First-principles data

Task: estimate the PBEsol result for CaPtAs (space group P6̄m2, hexagonal) (remark: doubtful).
Answer: density of electronic states g(E) within roughly 0.4 eV on either side of the Fermi level 0.445 states/eV per atom

Q: What does r²SCAN+SOC give for Cd substituting for Mg (12-fold site) in Mg2Ge (space group P4/nmm) (1 in 16)?
A: The density of electronic states g(E) within roughly 0.4 eV on either side of the Fermi level is 0.227 states/eV per atom.

Q: What does PBEsol give for a neutral Nb vacancy (next to 1 Al and 13 Nb) in Nb8Al (space group Fmmm) (36-atom cell)?
A: The density of electronic states g(E) within roughly 0.4 eV on either side of the Fermi level is 1.070 states/eV per atom.

Q: What does PBEsol give for Y₂Ni₄Ga₃Si (space group P4̄m2, tetragonal)?
A: The density of electronic states g(E) within roughly 0.4 eV on either side of the Fermi level is 0.628 states/eV per atom.

Task: estimate the r²SCAN+D3(BJ)+SOC result for Li substituting for W in WP2 (space group Cmc21) (1 in 12).
Answer: density of electronic states g(E) within roughly 0.4 eV on either side of the Fermi level 0.208 states/eV per atom

Q: What does HISS give for CePdSb₂ (space group P4/nmm, tetragonal)?
A: The density of electronic states g(E) within roughly 0.4 eV on either side of the Fermi level is 0.624 states/eV per atom.

Q: What does r2SCAN give for titanium incorporated on the molybdenum sublattice in MgMo₂Si₂ (space group P4/mbm, tetragonal) (1 in 12)?
A: The density of electronic states g(E) within roughly 0.4 eV on either side of the Fermi level is 0.234 states/eV per atom.

Q: What does PBEsol give for chromium incorporated on the zirconium sublattice in dizirconium silicide (space group I4/mcm, tetragonal) (25% Cr)?
A: The density of electronic states g(E) within roughly 0.4 eV on either side of the Fermi level is 0.753 states/eV per atom, the near-EF spin polarization is 21.55 %, the net magnetic moment of the simulation cell (spin only) is 1.23 μB and the max. atomic spin moment ms is 1.678 μB.

Q: What does HSE06 give for SrPdAg₄ (space group F4̄3m, cubic)?
A: The density of electronic states g(E) within roughly 0.4 eV on either side of the Fermi level is 0.245 states/eV per atom.

Task: estimate the vdW-DF2 result for In substituting for Sn in Ba3LaSn2O9 (space group P-3m1) (1 in 4).
Answer: density of electronic states g(E) within roughly 0.4 eV on either side of the Fermi level 0.744 states/eV per atom

Task: estimate the r2SCAN result for Ge substituting for Ga in La3Ga4Cl (space group I4/mcm) (1 in 16).
Answer: density of electronic states g(E) within roughly 0.4 eV on either side of the Fermi level 0.355 states/eV per atom

Q: What does MS-PBEl give for Y₂Pt₃AuGa₄ (space group P4̄m2, tetragonal)?
A: The density of electronic states g(E) within roughly 0.4 eV on either side of the Fermi level is 0.508 states/eV per atom.

Q: What does SG4 give for silver incorporated on the palladium sublattice in L12 PdCu₃ (space group Pm3̄m, cubic) (1 in 8)?
A: The density of electronic states g(E) within roughly 0.4 eV on either side of the Fermi level is 0.338 states/eV per atom.

Task: estimate the PBEsol result for CSnPb₂ (space group Pmn2₁, orthorhombic).
Answer: density of electronic states g(E) within roughly 0.4 eV on either side of the Fermi level 0.420 states/eV per atom

Q: What does r²SCAN-L give for ordered PtSSe₀.₅Te₀.₅ (space group P2/m, monoclinic)?
A: The density of electronic states g(E) within roughly 0.4 eV on either side of the Fermi level is 0.205 states/eV per atom.

Task: estimate the MS0 result for ordered Hf₀.₅Zr₀.₅NiGe₂ (space group P4mm, tetragonal).
Answer: density of electronic states g(E) within roughly 0.4 eV on either side of the Fermi level 0.616 states/eV per atom

Task: estimate the PBEsol result for lanthanum incorporated on the strontium sublattice (4-fold site) in Sr₅Ge₃ (space group I4/mcm, tetragonal) (5% La) (remark: doubtful: the average over energy may be far from the value at the Fermi level itself, and can even change the other way).
Answer: density of electronic states g(E) within roughly 0.4 eV on either side of the Fermi level 0.427 states/eV per atom

Q: What does r²SCAN+SOC give for silicon incorporated on the titanium sublattice in gamma-titanium aluminide (space group P4/mmm, tetragonal) (1 in 16)?
A: The density of electronic states g(E) within roughly 0.4 eV on either side of the Fermi level is 0.725 states/eV per atom.

Task: estimate the r2SCAN result for cobalt incorporated on the rhodium sublattice in Heusler Rh₂NiSn (1 in 16) (remark: doubtful: the cells may be in different spin or electronic states, so their differences needn't come from the stated change).
Answer: density of electronic states g(E) within roughly 0.4 eV on either side of the Fermi level 0.723 states/eV per atom, net magnetic moment of the simulation cell (spin only) 10.61 μB and max. atomic spin moment ms 1.633 μB

Q: What does r²SCAN+SOC give for a neutral boron interstitial in TaNb₆C₃N₄ (space group Cm, monoclinic) (42-atom cell)?
A: The density of electronic states g(E) within roughly 0.4 eV on either side of the Fermi level is 0.354 states/eV per atom.

Task: estimate the r²SCAN+SOC result for Sc₂ZrIr₉ (space group P4/mmm, tetragonal).
Answer: density of electronic states g(E) within roughly 0.4 eV on either side of the Fermi level 0.858 states/eV per atom

Task: estimate the PBEsol result for a neutral Pt vacancy in W3Ru3Pt2 (space group Pmmm) (32-atom cell).
Answer: density of electronic states g(E) within roughly 0.4 eV on either side of the Fermi level 0.702 states/eV per atom

Q: What does AM05 give for Pt₂NiCu₂Al₇ (space group Cm, monoclinic)?
A: The density of electronic states g(E) within roughly 0.4 eV on either side of the Fermi level is 0.415 states/eV per atom.

Q: What does r2SCAN give for niobium incorporated on the titanium sublattice in Ti₂RhPtGa₂ (space group P6̄m2, hexagonal) (25% Nb)?
A: The density of electronic states g(E) within roughly 0.4 eV on either side of the Fermi level is 0.542 states/eV per atom.

Q: What does vdW-DF-C09 give for the neutral vanadium vacancy in Ti₅VAu₂ (space group P4̄m2, tetragonal) (32-atom cell)?
A: The density of electronic states g(E) within roughly 0.4 eV on either side of the Fermi level is 1.144 states/eV per atom.

Q: What does PBEsol give for TiAu₄ (space group C2/m, monoclinic)?
A: The density of electronic states g(E) within roughly 0.4 eV on either side of the Fermi level is 0.727 states/eV per atom.

Q: What does rMS-RPBEl give for a neutral indium-on-titanium antisite in TiPd₆In (space group P4/mmm, tetragonal) (32-atom cell)?
A: The density of electronic states g(E) within roughly 0.4 eV on either side of the Fermi level is 0.591 states/eV per atom.

Task: estimate the r²SCAN+rVV10 result for Pt2Ni3CuAl6 (space group Cm).
Answer: density of electronic states g(E) within roughly 0.4 eV on either side of the Fermi level 0.297 states/eV per atom

Task: estimate the BEEF-vdW result for the neutral nickel vacancy (site 1 of 2) in D022 WNi₃ (36-atom cell).
Answer: density of electronic states g(E) within roughly 0.4 eV on either side of the Fermi level 0.713 states/eV per atom

Q: What does PBEsol give for L12 Ni₃Fe (space group Pm3̄m, cubic)?
A: The density of electronic states g(E) within roughly 0.4 eV on either side of the Fermi level is 0.863 states/eV per atom, the near-EF spin polarization is -59.82 % and the max. atomic spin moment ms is 2.870 μB.
In the lab, Ni3Fe (Pm-3m) shows an ordered moment of 2.97 μB (Cu3Au type (L1_2), for Fe, 298 K, neutron diffraction and magnetization).

Q: What does SCAN+rVV10 give for Pd3Ag (space group Cmmm)?
A: The density of electronic states g(E) within roughly 0.4 eV on either side of the Fermi level is 1.034 states/eV per atom.

Task: estimate the r2SCAN result for mercury incorporated on the indium sublattice in Ni₂AuIn₂ (space group P4/mbm, tetragonal) (1 in 12).
Answer: density of electronic states g(E) within roughly 0.4 eV on either side of the Fermi level 0.517 states/eV per atom